Simulation summary

vdW-DF-cx gives SSc₂Se₂ (space group Immm, No. 71) (+1.5% biaxial strain in the (001) plane) a calculated band gap of 0.54 eV.

HSE12 gives CdCu₂Se₄Si (space group I4̄2m, No. 121) a calculated band gap of 1.88 eV.

HSE06 gives GeHfN₄Sn₂ (space group Cm, No. 8) (+1% uniaxial strain along [010]) a calculated band gap of 1.87 eV.

HSE12s gives GeNiTi (space group Pnma, No. 62) (+2% uniaxial strain along [010]) a calculated band gap of 0.00 eV.

B1WC predicts that AlGa₅P₄Sb₂ (space group Pmm2, No. 25) has a calculated band gap of 1.08 eV.

HSE06 predicts that Al₃CuNiRu (space group P4mm, No. 99) has a calculated band gap of 0.00 eV.

r²SCAN gives BaF₆Pb (space group R3̄, No. 148) (+4.5% shear strain between [1-100] and [0001]) a calculated band gap of 4.02 eV.

DD-RSH-CAM gives BeKN (space group Cmce, No. 64) a calculated band gap of 3.41 eV.

HSE06 gives RuTaTi₂ (space group P4/mmm, No. 123) (on the lattice of ZrTi2Ru) a calculated band gap of 0.00 eV.

GGA-PBEsol predicts that CdK₂S₄Sn (space group I4̄2m, No. 121) (+1.5% biaxial strain in the (110) plane, other dimensions held) has a calculated band gap of 2.07 eV. In experiments on unstrained CdK2S4Sn (monoclinic), the band gap is 2.2 eV.

MS2 predicts that CaGeZn (space group P4/nmm, No. 129) (on the lattice of CaZnSn) has a calculated band gap of 0.00 eV.

HSE06 gives Cs2NaTaTe4 (space group I-42m) a calculated band gap of 2.07 eV.